Computed values

r²SCAN gives a 2D sheet of ReMoS4 (lattice fixed to that of MoReSe4) a density of electronic states g(E) within roughly 0.2 eV on either side of the Fermi level of 0.412 states/eV per atom.
GGA-PBEsol predicts that chromium orthoniobate (Cmmm) has a density of electronic states g(E) within roughly 0.2 eV on either side of the Fermi level of 0.194 states/eV per atom, a spin polarization near EF of 83.42 % and a max. atomic spin moment ms of 2.677 μ_B.
DFT-LDA gives NbTaP2 (P4/mmm) (remark: doubtful) a density of electronic states g(E) within roughly 0.2 eV on either side of the Fermi level of 0.752 states/eV per atom and a mean Fermi speed of 6.062 10⁵ m/s.
LAK predicts that NbSnPb2O6 (P4/mmm) has a density of electronic states g(E) within roughly 0.2 eV on either side of the Fermi level of 0.464 states/eV per atom.
LDA (VWN) predicts that PdGeAs (F-43m) (on the lattice of NiGeAs) has a density of electronic states g(E) within roughly 0.2 eV on either side of the Fermi level of 0.473 states/eV per atom and a mean Fermi speed of 7.358 10⁵ m/s.
MS2 predicts that Ni3LaB2 (P6/mmm) has a density of electronic states g(E) within roughly 0.2 eV on either side of the Fermi level of 0.712 states/eV per atom.
WC gives D022 Pd3Ta (I4/mmm) a density of electronic states g(E) within roughly 0.2 eV on either side of the Fermi level of 0.356 states/eV per atom and a mean Fermi speed of 5.336 10⁵ m/s.
optB88-vdW gives NbInS4 (P-6m2) (uniaxial strain ∥ [11-20]: +1%) a density of electronic states g(E) within roughly 0.2 eV on either side of the Fermi level of 1.043 states/eV per atom, an elastic strain energy of 0.409 meV/atom and a σ_uniaxial (tensile > 0) of 0.587 GPa.
PW91 gives PdPtSi2 (P2_1/m) (uniaxial [100] strain of -1.5%, laterally clamped) a density of electronic states g(E) within roughly 0.2 eV on either side of the Fermi level of 0.234 states/eV per atom.
revPBE gives cubic NbSrO3 a density of electronic states g(E) within roughly 0.2 eV on either side of the Fermi level of 0.254 states/eV per atom.
GGA-PBEsol gives GeSi4C (P3m1) a density of electronic states g(E) within roughly 0.2 eV on either side of the Fermi level of 0.144 states/eV per atom.
r²SCAN predicts that TiSeS (P-3m1) has a density of electronic states g(E) within roughly 0.2 eV on either side of the Fermi level of 0.211 states/eV per atom.